Relaxed structures from a DFT study of an Al vacancy near the interface of SiO2 on the polar faces of Al0.25Ga0.75N

They can include metastable forms and reference structures, such as a clean host or a free molecule. Learned potentials proposed many of the starting structures, and made any amorphous part.

A periodic cell (Al39Ga118H12N150O146Si66, charge -3), relaxed in HSE06:
531
Lattice="11.0371 11.4701 0 -11.9201 11.4701 0 0.8757 -0.6175 24.9292" pbc="T T T"
N 2.281 8.841 0.431
N 1.841 20.304 0.446
N -3.005 7.183 0.489
N -3.44 18.649 0.491
N -6.878 11.058 0.593
N 4.604 11.059 0.58
N -2.096 4.159 0.666
N 3.277 5.716 0.694
N 0.145 6.446 0.684
N -6.072 7.927 0.688
N 5.413 7.931 0.664
N -2.539 15.625 0.679
N -5.698 16.36 0.732
N 5.786 16.359 0.744
N 2.838 17.179 0.719
N -0.298 17.911 0.705
N 1.014 3.387 0.822
N -0.746 9.566 0.82
N -3.718 10.321 0.839
N 7.764 10.319 0.836
N -1.183 21.032 0.84
N -1.126 1.136 0.924
N -10.063 11.878 0.864
N 1.417 11.882 0.862
N -1.571 12.604 0.93
N -4.722 13.374 0.871
N 6.764 13.371 0.866
N -7.807 14.162 0.945
N 0.573 14.858 0.852
N 3.673 14.157 0.963
Ga -1.194 7.713 1.238
Ga -7.402 9.294 1.222
Ga 4.074 9.29 1.216
Ga -1.646 19.181 1.236
Ga -0.337 4.7 1.333
Ga -3.46 5.409 1.258
Ga 1.901 7.027 1.291
Ga -4.273 8.509 1.316
Ga 7.194 8.51 1.308
Al -10.446 10.062 1.284
Al 1.028 10.058 1.282
Ga -8.199 12.321 1.323
Ga 3.28 12.306 1.327
Ga -0.788 16.162 1.34
Ga -3.916 16.876 1.256
Ga 1.463 18.495 1.269
Ga 2.763 3.977 1.416
Al 4.995 6.174 1.369
Al -2.011 10.849 1.434
Al 9.465 10.857 1.431
Ga -5.148 11.555 1.358
Ga 6.328 11.552 1.355
Ga -2.935 13.862 1.409
Ga 8.551 13.87 1.405
Ga 2.327 15.435 1.432
Al 4.563 17.637 1.378
Al 0.573 1.66 1.459
Al 0.13 13.117 1.467
Ga -6.04 14.645 1.508
Ga 5.45 14.635 1.505
N -0.334 4.68 3.25
N -3.467 5.447 3.233
N 4.994 6.226 3.243
N 1.949 7.016 3.24
N -1.237 7.725 3.183
N -4.351 8.484 3.249
N 7.142 8.484 3.244
N -7.399 9.222 3.213
N 4.097 9.224 3.179
N 1.062 9.986 3.17
N -3.911 16.917 3.231
N 1.509 18.477 3.249
N -1.668 19.186 3.206
N 0.637 21.447 3.195
N 0.602 1.638 3.314
N 2.772 3.993 3.325
N -2.068 10.797 3.298
N 9.42 10.792 3.297
N -5.177 11.56 3.298
N 6.306 11.557 3.293
N -8.22 12.324 3.283
N 3.258 12.316 3.287
N 0.158 13.114 3.32
N -2.978 13.878 3.344
N 8.506 13.875 3.337
N -0.776 16.159 3.278
N 4.541 17.683 3.272
N -6.044 14.681 3.41
N 5.443 14.673 3.41
N 2.343 15.464 3.359
Ga -1.167 20.97 3.849
Ga 1.006 3.453 3.937
Ga -2.093 4.215 3.927
Ga 0.155 6.482 3.938
Ga -2.976 7.221 3.894
Al -6.079 7.983 3.861
Al 5.39 7.982 3.853
Al 2.36 8.758 3.916
Ga -0.72 9.489 3.851
Ga -3.847 10.272 3.908
Ga 7.63 10.272 3.906
Ga -6.935 11.022 3.914
Ga 4.541 10.996 3.925
Ga -9.995 11.801 3.872
Ga 1.479 11.773 3.889
Ga -1.627 12.591 3.918
Ga 9.857 12.598 3.916
Ga 3.657 14.112 3.947
Ga 0.563 14.903 3.941
Ga -2.559 15.681 3.922
Al 5.861 16.441 3.921
Al -5.642 16.456 3.932
Al 2.8 17.212 3.907
Ga -0.302 17.947 3.868
Ga -3.439 18.688 3.886
Al 1.917 20.223 3.875
Al 3.233 5.754 3.955
Ga 6.747 13.338 3.964
Ga -4.747 13.351 3.967
Ga -7.841 14.148 3.959
N 3.385 5.593 5.742
N 2.453 9.003 5.708
N -0.087 6.374 5.778
N -3.044 7.255 5.832
N -6.113 8.016 5.766
N 5.405 8.029 5.754
N -0.752 9.518 5.789
N -10.014 11.796 5.817
N 1.444 11.855 5.824
N -1.646 12.59 5.847
N 9.846 12.572 5.846
N -5.568 16.434 5.813
N 5.848 16.434 5.811
N 2.763 17.22 5.807
N -0.28 17.92 5.839
N -3.419 18.713 5.832
N 1.928 20.198 5.799
N -1.176 20.974 5.795
N 0.962 3.435 5.859
N -2.103 4.167 5.862
N -3.9 10.31 5.857
N 7.602 10.304 5.856
N -6.912 10.988 5.874
N 4.613 11.041 5.877
N -4.764 13.308 5.897
N 6.721 13.306 5.893
N -7.832 14.074 5.886
N 3.646 14.117 5.883
N 0.527 14.931 5.867
N -2.49 15.682 5.862
Ga 0.585 1.637 6.439
Ga 2.753 4.003 6.434
Al -0.341 4.707 6.421
Ga -1.2 7.71 6.407
Al -7.37 9.242 6.432
Al 4.099 9.257 6.402
Ga 1.049 9.994 6.394
Ga -2.081 10.775 6.412
Ga 9.398 10.78 6.419
Ga 3.228 12.289 6.449
Ga 0.129 13.107 6.44
Ga -2.978 13.871 6.441
Ga 8.504 13.856 6.445
Ga 2.315 15.419 6.446
Al -0.763 16.167 6.442
Al 1.459 18.442 6.41
Ga -1.651 19.205 6.433
Ga 0.58 21.493 6.426
Ga -3.417 5.461 6.493
Ga 4.954 6.238 6.474
Ga -4.349 8.505 6.479
Ga 7.135 8.498 6.476
Al -5.19 11.557 6.465
Al 6.308 11.56 6.469
Ga -8.246 12.301 6.463
Ga 5.429 14.649 6.48
Ga -6.07 14.673 6.47
Ga -3.859 16.928 6.508
Ga 4.545 17.708 6.491
N -0.344 4.636 8.314
N -7.338 9.211 8.347
N 4.167 9.22 8.33
N -2.098 10.773 8.349
N -0.767 16.133 8.327
N 1.459 18.419 8.316
N 0.604 1.574 8.382
N 2.784 3.881 8.378
N -1.267 7.753 8.361
N -4.391 8.476 8.445
N 7.109 8.473 8.443
N 1.01 10.077 8.384
N 9.393 10.767 8.354
N -5.203 11.572 8.36
N 6.292 11.573 8.363
N -8.281 12.33 8.43
N 3.195 12.345 8.423
N 0.152 13.062 8.383
N 8.496 13.842 8.365
N -2.983 13.858 8.361
N -6.087 14.692 8.436
N 5.39 14.687 8.439
N 2.341 15.381 8.387
N -1.682 19.221 8.377
N 0.579 21.542 8.398
N -3.482 5.429 8.451
N 5.061 6.233 8.486
N -3.902 16.903 8.464
N 4.586 17.702 8.489
N 1.907 6.924 8.845
Ga 2.365 8.751 8.838
Ga 0.06 6.442 8.881
Al 1.45 11.827 8.941
Ga -1.658 12.567 8.936
Ga 9.831 12.571 8.943
Al -7.833 14.137 8.928
Al 3.647 14.135 8.929
Ga -0.359 17.927 8.917
Ga 1.909 20.218 8.886
Ga 1.004 3.4 9.003
Ga -2.094 4.157 9.003
Ga 3.29 5.633 9.01
Ga -0.772 9.505 8.979
Ga -3.868 10.274 8.972
Ga 7.615 10.272 8.978
Ga -6.946 11.015 8.997
Ga 4.538 11.006 8.981
Al -10.021 11.836 8.965
Ga -4.753 13.376 9.004
Ga 6.737 13.366 9.012
Ga 0.559 14.858 9.016
Ga -2.536 15.63 9.011
Ga 2.808 17.142 9.026
Ga -1.214 20.991 9.006
Ga -3.003 7.224 9.081
Al -6.087 7.992 9.137
Al 5.389 7.99 9.13
Al -5.624 16.417 9.13
Al 5.854 16.409 9.128
Ga -3.448 18.697 9.088
Al 1.85 6.951 10.799
N -1.669 12.583 10.844
N 9.823 12.581 10.849
N -7.854 14.156 10.783
N 3.612 14.161 10.786
N -0.322 17.955 10.838
N 1.867 20.161 10.836
N 0.963 3.312 10.948
N -2.085 4.095 10.92
N 0.053 6.478 10.851
N 2.335 8.766 10.861
N -3.849 10.286 10.892
N 7.644 10.285 10.895
N -10.01 11.836 10.915
N 1.45 11.852 10.894
N -4.694 13.368 10.95
N -2.512 15.569 10.928
N 3.207 5.678 11.046
N -3.006 7.222 11.024
N -0.764 9.553 10.979
N -6.992 10.989 10.996
N 4.503 11.006 10.977
N 6.789 13.369 10.955
N 0.522 14.781 10.964
N 2.728 17.185 11.018
N -3.42 18.697 11.031
N -1.189 21.027 10.998
N -6.173 8.06 11.119
N 5.323 8.066 11.12
N -5.62 16.388 11.101
N 5.839 16.387 11.095
Al 1.396 18.416 11.16
Ga 1.04 10.028 11.289
Ga -8.208 12.41 11.326
Ga 3.256 12.389 11.29
Ga 0.611 21.504 11.343
Al 0.509 1.563 11.502
Ga -0.305 4.691 11.494
Ga -2.106 10.822 11.47
Ga 9.373 10.835 11.496
Ga -5.178 11.581 11.51
Ga 6.301 11.58 11.505
Al 0.056 13.012 11.5
Al -2.937 13.829 11.529
Al 8.55 13.836 11.529
Ga -0.751 16.142 11.506
Ga -6.12 14.546 11.585
Ga 5.363 14.537 11.587
Ga 2.278 15.34 11.65
Ga 2.716 3.894 11.662
Ga -3.339 5.395 11.666
Ga -1.186 7.705 11.71
Ga -4.294 8.528 11.656
Ga 7.175 8.53 11.661
Al -7.564 9.295 11.679
Al 3.92 9.311 11.693
Ga -3.79 16.868 11.671
Ga -1.639 19.196 11.707
Ga 4.925 6.209 11.797
Ga 4.512 17.679 11.788
O 0.247 0.987 13.128
O -0.22 12.452 13.127
O -6.708 13.571 13.096
O 4.785 13.582 13.094
H 2.741 3.613 13.171
H -1.062 7.9 13.23
O -8.593 9.508 13.174
O 3.039 9.604 13.238
O -2.629 13.614 13.226
O 8.864 13.613 13.225
H 2.337 15.237 13.176
O -0.52 16.647 13.235
H -1.382 19.34 13.217
O -0.112 5.06 13.257
O 6.475 11.347 13.271
O -5.011 11.369 13.277
O -2.793 5.257 13.396
O -3.959 8.911 13.422
O 7.573 8.91 13.422
O -3.197 16.756 13.386
O 5.032 6.144 13.641
O 9.107 11.054 13.641
O 4.537 17.602 13.627
O -2.403 11.053 13.687
Si -1.629 12.563 13.91
Si 9.872 12.569 13.902
Si -3.973 10.402 14.002
Si 7.539 10.405 13.991
Si -1.394 5.204 14.189
Si -1.806 16.733 14.187
Si -6.613 13.786 14.692
Si 4.876 13.769 14.69
Si 3.185 9.227 14.811
Si -8.373 9.254 14.78
O 6.018 14.921 14.921
O -5.497 14.972 14.889
Si 4.238 6.313 15.025
O 3.343 7.647 14.978
Si 3.804 17.799 15.043
O 2.975 19.177 15.011
O -7.092 10.166 15.058
O 3.118 5.146 15.212
O -1.344 6.52 15.182
O 4.546 9.963 15.209
O -8.111 14.106 15.23
O 3.383 14.152 15.205
O -1.674 15.493 15.217
O -1.788 18.036 15.192
O -1.289 3.987 15.257
O 2.653 16.663 15.254
O -0.815 1.446 15.444
O -1.261 12.94 15.441
O -4.489 10.467 15.545
O 7.093 10.528 15.547
O -6.128 12.548 15.608
O 5.287 12.489 15.575
O 1.22 3.199 15.675
O 0.797 14.677 15.678
Si 2.758 3.702 15.827
O -9.616 9.564 15.795
O 1.952 9.594 15.83
Si 2.33 15.19 15.836
Si 5.561 10.949 15.945
Si -5.999 10.976 15.906
Si -0.349 2.923 15.988
O -3.616 5.527 16.025
Si -0.777 14.412 15.975
O -4.074 17.035 15.992
Si -4.703 15.526 16.177
Si 6.794 15.487 16.213
Si -2.434 6.639 16.343
Si -2.899 18.138 16.342
O -6.256 6.422 16.373
O 5.191 6.432 16.378
O -2.764 8.235 16.573
O 8.678 8.256 16.592
O -0.51 9.675 16.682
O -1.005 21.172 16.719
O -3.66 14.444 16.768
O 7.811 14.395 16.834
Si 1.035 9.424 17.159
Si 0.543 20.89 17.159
O -5.83 15.663 17.339
O 3.01 3.812 17.403
Si -1.949 9.383 17.391
Si 9.478 9.399 17.432
O -6.396 10.63 17.426
O 2.599 15.263 17.41
O 5.649 15.648 17.356
O 5.244 10.688 17.495
O -0.729 2.999 17.576
O -1.18 14.501 17.557
O -2.849 10.709 17.689
Si 5.7 5.705 17.753
O -1.886 6.186 17.8
O 8.578 10.713 17.774
Si 5.277 17.167 17.758
O -2.349 17.663 17.791
O 1.132 7.976 17.939
O 0.648 19.438 17.93
Si -2.259 2.923 18.141
Si -2.719 14.412 18.094
O -9.985 10.559 18.218
O 1.491 10.575 18.232
O -4.444 6.248 18.583
O 7.02 6.257 18.578
Si 3.184 4.627 18.759
O 4.466 5.623 18.781
Si 2.754 16.099 18.757
O 4.031 17.102 18.774
O -1.53 8.913 18.888
O -2.896 13.041 18.907
O 1.461 17.049 18.945
O -2.01 20.367 18.914
O 1.9 5.583 18.982
Si -2.918 5.76 18.973
Si -6.441 11.054 18.975
Si 5.077 11.093 19.036
Si -3.367 11.51 19.024
O 8.627 13.041 18.991
Si -3.379 17.232 18.966
O -2.728 4.151 19.106
Si 8.112 11.526 19.123
O -7.37 12.377 19.148
O -3.193 15.62 19.082
O 4.111 12.396 19.158
Si 1.46 7.105 19.292
O -4.934 11.479 19.306
Si 0.999 18.561 19.273
O 6.554 11.549 19.459
Si -10.17 11.112 19.74
O 3.424 3.444 19.819
O -6.941 9.748 19.822
O 4.549 9.771 19.84
Si 1.311 11.124 19.754
O 2.982 14.932 19.835
O 2.143 1.194 19.938
O 2.696 7.856 20.007
O 1.706 12.677 19.956
O 2.23 19.319 19.989
Si -8.298 13.34 20.084
Si 3.183 13.355 20.097
Si -1.437 9.841 20.218
Si 10.046 9.821 20.244
O -0.213 10.881 20.192
O 11.266 10.862 20.174
O -2.461 6.488 20.331
O 0.196 6.909 20.314
O -2.734 10.777 20.322
O -2.91 17.945 20.331
O -0.252 18.335 20.301
O 8.757 10.761 20.398
Si -8.145 9.128 20.722
Si 3.346 9.144 20.737
O -9.257 10.296 20.789
O 2.224 10.304 20.796
Si -1.194 7.134 21.104
Si -1.634 18.577 21.101
O -1.328 8.726 21.357
O -1.729 20.169 21.37
O -7.575 13.374 21.518
O 3.914 13.394 21.528
O -6.145 11.216 22.111
O 5.322 11.223 22.125
O -7.827 8.661 22.248
O 3.664 8.685 22.264
O -1.333 6.484 22.611
Si -6.681 12.632 22.613
Si 4.797 12.642 22.626
O -1.768 17.928 22.61
O 6.176 8.634 23.141
O 5.354 4.201 23.21
O 1.571 7.318 23.219
O -5.336 8.635 23.17
O 4.916 15.675 23.227
O 1.131 18.771 23.238
O -0.001 4.282 23.271
O 2.76 4.721 23.306
O -0.438 15.734 23.29
O 2.317 16.175 23.34
O -1.272 1.929 23.359
O -2.704 4.104 23.361
O -4.074 6.267 23.394
O -5.489 13.413 23.38
O -1.723 13.39 23.372
O 5.993 13.418 23.393
O -3.145 15.565 23.367
O -4.502 17.735 23.384
O 1.537 0.859 23.487
O 4.694 6.613 23.519
O -2.752 8.342 23.549
O 8.756 8.337 23.547
Ga -5.475 10.37 23.549
Ga 6.007 10.362 23.546
O 1.091 12.35 23.502
O 4.236 18.081 23.546
Si 2.698 8.39 23.559
O -1.165 10.362 23.621
O 10.322 10.362 23.627
O -3.735 10.909 23.575
O 7.75 10.905 23.568
Si 2.261 19.846 23.556
Ga 1.197 5.577 23.679
Si -2.519 6.76 23.688
O -9.469 9.858 23.665
O 2.001 9.876 23.652
O -7.809 12.126 23.738
O 3.662 12.152 23.745
Ga -4.909 15.194 23.73
Ga 6.578 15.195 23.736
Ga 0.749 17.033 23.688
Si -2.953 18.224 23.686
Si -1.274 3.471 23.786
Si 4.205 5.085 23.833
Si -5.328 7.234 23.846
Si 6.16 7.236 23.827
Si -1.721 14.93 23.796
Ga -0.209 0.603 23.884
Ga -0.651 12.067 23.889
Si 3.764 16.547 23.851
Si -2.63 9.862 24.006
Si 8.854 9.86 24.003
Si -9.215 11.409 24.04
Si 2.261 11.42 24.042
H 1.915 2.746 24.729
H 0.075 9.046 24.732
H -3.888 12.728 24.778
H 7.595 12.724 24.773
H 1.476 14.216 24.759
H -0.362 20.513 24.75
H -6.83 13.579 24.865
H 4.641 13.576 24.881
